Computed values

1. SnSi6C7 in R3m: PET-OMat-S (machine-learned potential) V/N 11.3 Å3/atom